According to RPBE on rescaled PBEsol geometries, a free-standing 0.86 nm diameter [100] nanowire of Pt (Fm-3m) (15 atoms per repeat, 300 K, current along the wire) (remark: not checked against measurements) has a ballistic conductance of 4.29 G₀, a ballistic conductance per unit area of 0.557 ×10¹⁵ S/m², a conductance per unit cross section relative to bulk in the ballistic limit of 0.270, a (σ/τ)/(σ/τ)_bulk at equal constant τ of 0.0848 and a ratio of majority-spin to total ballistic conductance of 50 %.
At the PBEsol on rescaled r²SCAN geometries level, a freestanding [0001]-oriented nanowire, 0.64 nm in diameter, of ruthenium (P6$_3$/mmc, no. 194) (10 atoms per unit cell, T = 300 K, transport along the wire axis) (remark: not checked against measurements) shows a ballistic conductance G with a rigid -0.2 eV shift of the Fermi level of 3.77 G₀, a ballistic conductance G with a rigid -0.1 eV shift of the Fermi level of 4.68 G₀, a ballistic conductance G with a rigid +0.1 eV shift of the Fermi level of 4.59 G₀ and a ballistic conductance G with a rigid +0.2 eV shift of the Fermi level of 5.02 G₀.
According to RPBE on rescaled r²SCAN geometries, a freestanding [100]-oriented nanowire, 0.62 nm in diameter, of tungsten (Im$\bar{3}$m, no. 229) (6 atoms per unit cell, T = 300 K, transport along the wire axis) (remark: not checked against measurements; very sensitive to the Fermi level) has a ballistic conductance of 5.25 G₀, a ballistic conductance per unit area of 1.33 ×10¹⁵ S/m², a conductance per unit cross section relative to bulk in the ballistic limit of 1.47 and a (σ/τ)/(σ/τ)_bulk at equal constant τ of 0.747.
At the r2SCAN level, a freestanding [100]-oriented nanowire, 1.52 nm in diameter, of tantalum (Im$\bar{3}$m, no. 229) (33 atoms per unit cell, T = 300 K, transport along the wire axis) (remark: not checked against measurements; a slightly lower magnetic state may exist) shows a ballistic conductance of 27.5 G₀, a ballistic conductance per unit area of 1.18 ×10¹⁵ S/m², a conductance per unit cross section relative to bulk in the ballistic limit of 0.669 and a (σ/τ)/(σ/τ)_bulk at equal constant τ of 0.446.
According to r2SCAN, a freestanding [111]-oriented nanowire, 0.59 nm in diameter, of PtAl (P2$_1$3, no. 198) (16-atom Al$_8$Pt$_8$ repeat unit, axial transport at 300 K) (remark: not checked against measurements; partly reconstructed from the ideal cut) has a ballistic conductance G with a rigid -0.2 eV shift of the Fermi level of 1.00 G₀, a ballistic conductance G with a rigid -0.1 eV shift of the Fermi level of 0.980 G₀, a ballistic conductance G with a rigid +0.1 eV shift of the Fermi level of 1.09 G₀ and a ballistic conductance G with a rigid +0.2 eV shift of the Fermi level of 1.56 G₀.
At the PBEsol on rescaled r²SCAN geometries level, a free-standing 0.55 nm diameter [110] nanowire of Al3Sc (Pm-3m) (8 atoms per repeat, as Al6Sc2, 300 K, current along the wire) (remark: not checked against measurements) shows a ballistic conductance of 3.98 G₀, a ballistic conductance per unit area of 1.31 ×10¹⁵ S/m², a conductance per unit cross section relative to bulk in the ballistic limit of 2.28 and a (σ/τ)/(σ/τ)_bulk at equal constant τ of 1.72.
According to PBEsol + non-self-consistent spin-orbit coupling on rescaled r²SCAN geometries, a freestanding [10$\bar{1}$0]-oriented nanowire, 0.95 nm in diameter, of osmium (P6$_3$/mmc, no. 194) (24 atoms per unit cell, T = 300 K, transport along the wire axis) (remark: not checked against measurements; functionals differ widely on its moments; run without spin, though it may be magnetic) has a ballistic conductance G with a rigid -0.2 eV shift of the Fermi level of 4.46 G₀, a ballistic conductance G with a rigid -0.1 eV shift of the Fermi level of 4.98 G₀, a ballistic conductance G with a rigid +0.1 eV shift of the Fermi level of 4.68 G₀ and a ballistic conductance G with a rigid +0.2 eV shift of the Fermi level of 4.56 G₀.
At the r2SCAN level, a freestanding [110]-oriented nanowire, 0.8 nm in diameter, of niobium arsenide (I4$_1$md, no. 109) (14-atom Nb$_7$As$_7$ repeat unit, axial transport at 300 K) (remark: not checked against measurements; partly reconstructed from the ideal cut; another spin state competes) shows a ballistic conductance of 2.42 G₀, a ballistic conductance per unit area of 0.371 ×10¹⁵ S/m², a conductance per unit cross section relative to bulk in the ballistic limit of 6.59 and a (σ/τ)/(σ/τ)_bulk at equal constant τ of 4.37.
At the r2SCAN level, a freestanding [100]-oriented nanowire, 0.76 nm in diameter, of titanium monosilicide (Pnma, no. 62) (20-atom Ti$_{10}$Si$_{10}$ repeat unit, axial transport at 300 K) (remark: not checked against measurements; magnetic here, unlike the bulk, perhaps spuriously; functionals differ widely on its moments) shows a ballistic conductance G with a rigid -0.2 eV shift of the Fermi level of 0.839 G₀, a ballistic conductance G with a rigid -0.1 eV shift of the Fermi level of 1.43 G₀, a ballistic conductance G with a rigid +0.1 eV shift of the Fermi level of 1.62 G₀ and a ballistic conductance G with a rigid +0.2 eV shift of the Fermi level of 2.15 G₀.
At the RPBE on rescaled r²SCAN geometries level, a freestanding [100]-oriented nanowire, 0.44 nm in diameter, of iridium monosilicide (Pnma, no. 62) (6-atom Ir$_3$Si$_3$ repeat unit, axial transport at 300 K) (remark: not checked against measurements; partly reconstructed from the ideal cut) shows a ballistic conductance G with a rigid -0.2 eV shift of the Fermi level of 0.807 G₀, a ballistic conductance G with a rigid -0.1 eV shift of the Fermi level of 0.841 G₀, a ballistic conductance G with a rigid +0.1 eV shift of the Fermi level of 0.491 G₀ and a ballistic conductance G with a rigid +0.2 eV shift of the Fermi level of 0.837 G₀.
According to PBEsol on rescaled r²SCAN geometries, a free-standing 0.84 nm diameter [2-1-10] nanowire of NbSi2 (P6222) (18 atoms per repeat, as Nb6Si12, 300 K, current along the wire) (remark: not checked against measurements; partly reconstructed from the ideal cut) has a ballistic conductance G with a rigid -0.2 eV shift of the Fermi level of 3.70 G₀, a ballistic conductance G with a rigid -0.1 eV shift of the Fermi level of 4.59 G₀, a ballistic conductance G with a rigid +0.1 eV shift of the Fermi level of 2.26 G₀ and a ballistic conductance G with a rigid +0.2 eV shift of the Fermi level of 3.38 G₀.
At the RPBE on rescaled r²SCAN geometries level, a freestanding [111]-oriented nanowire, 0.47 nm in diameter, of silver (Fm$\bar{3}$m, no. 225) (7 atoms per unit cell, T = 300 K, transport along the wire axis) (remark: not checked against measurements; very sensitive to the Fermi level; run without spin, though it may be magnetic) shows a ballistic conductance of 1.91 G₀, a ballistic conductance per unit area of 0.829 ×10¹⁵ S/m², a conductance per unit cross section relative to bulk in the ballistic limit of 1.00 and a (σ/τ)/(σ/τ)_bulk at equal constant τ of 0.183.